Computed values

Zn$_2$SeS in R3m, at 300 K | DFT-r2SCAN | lattice thermal conductivity along the a axis 18 W m-1 K-1 | lattice thermal conductivity κ$_l$ in the b direction 18 W m-1 K-1 | lattice part of the thermal conductivity along c 17 W m-1 K-1
FeLa$_2$LiO$_6$ in R-3, at 300 K | r2SCAN+U | lattice thermal conductivity along the a axis 2.1 W m-1 K-1 | lattice thermal conductivity κ$_l$ in the b direction 2.1 W m-1 K-1 | lattice part of the thermal conductivity along c 3.0 W m-1 K-1
Sn$_3$Ba$_2$S$_8$ in C2/m, at 300 K | r2SCAN+rVV10 | lattice heat conductivity 2.3 W m-1 K-1 | isotopically pure κ$_{ph}$ 2.3 W m-1 K-1 | lattice thermal conductivity of a polycrystal with 100 nm grains 1.5 W m-1 K-1 | phononic thermal diffusivity 1.6 mm²/s | isochoric volumetric heat capacity 1.40 MJ/(m³ K) | heat-capacity-weighted anharmonic phonon linewidth as a percentage of frequency 3.0
alpha-Mo$_3$Bi$_2$O$_{12}$, at 300 K | DFT-r2SCAN | lattice heat conductivity 0.79 W m-1 K-1 | isotopically pure κ$_{ph}$ 0.79 W m-1 K-1 | lattice thermal conductivity of a polycrystal with 100 nm grains 0.76 W m-1 K-1 | phononic thermal diffusivity 0.35 mm²/s | isochoric volumetric heat capacity 2.22 MJ/(m³ K) | heat-capacity-weighted anharmonic phonon linewidth as a percentage of frequency 5.8